Calculated properties

r2SCAN+rVV10 gives polar orthorhombic (Pca21) Hf0.5Zr0.5O2 with Ce on 6.25% of the cation sites (clamped to the polar phase's (111) plane at 0% biaxial strain, in its own lowest orientation, one quasi-random Hf15Zr15Ce2O64 cell) an average Bader charge of Ce of 2.41 e, an average Bader charge of Hf of 2.73 e, an average Bader charge of Zr of 2.69 e and an average Bader charge of O of -1.35 e.
r2SCAN+rVV10 gives polar orthorhombic (Pca21) HfO2 with Ce on 6.25% of the cation sites (Hf30Ce2O64 SQS supercell, one configuration, matched to the polar phase's (111) plane at -1% biaxial strain, own lowest-energy orientation) an average Bader charge of Ce of 2.41 e, an average Bader charge of Hf of 2.73 e and an average Bader charge of O of -1.35 e.
r2SCAN+rVV10 gives cerium-doped HfO2, antipolar orthorhombic phase (Pbca), dopant concentration 6.25% of cation sites (cell and ions relaxed to zero stress, single Hf30Ce2O64 SQS cell) an average Bader charge of Ce of 2.41 e, an average Bader charge of Hf of 2.73 e and an average Bader charge of O of -1.36 e.
r2SCAN+rVV10 gives polar orthorhombic (Pca21) HfO2 with Ce on 12.5% of the cation sites ((001) film, biaxial strain ε = +2%, one quasi-random cation arrangement in a Hf28Ce4O64 cell) an average Bader charge of Ce of 2.42 e, an average Bader charge of Hf of 2.73 e and an average Bader charge of O of -1.35 e.
r2SCAN+rVV10 predicts that monoclinic (P21/c) ZrO2 with Ce on 6.25% of the cation sites (clamped to the polar phase's (001) plane at +3% biaxial strain, in its own lowest orientation, one quasi-random Zr30Ce2O64 cell) has an average Bader charge of Ce of 2.41 e, an average Bader charge of Zr of 2.68 e and an average Bader charge of O of -1.33 e.